formula; case; method; remark; result
W(110) surface covered by half a monolayer of oxygen on triply coordinated sites in a (2×1) pattern; reaction MoO2Cl2 → MoO2Cl* + Cl*, slab cell with a surface area of 1.13 nm²; r2SCAN+rVV10; "this method missed its lab check on barriers; a bond of the adsorbed molecule is much longer than in the gas; a lower path may exist; a structure isn't fully relaxed; other bonds change too"; energy barrier with respect to the adsorbed state 0.24 eV
bare (100) face of TiN; "(1,3-cyclohexadiene)(p-cymene)ruthenium adsorbed on a full inhibitor layer of acetylacetone (enol) (bound by Hacac → C5H7O2* + ½ H2; 3.4 per nm²), less one molecule per cell,, slab cell with a surface area of 1.78 nm²"; transition-state theory on r2SCAN+rVV10; "not checked against measurements; its electronic state is in doubt; with estimated vibrations"; common logarithm of k_des in s⁻¹ for the molecularly adsorbed species leaving intact at 150 °C 12.6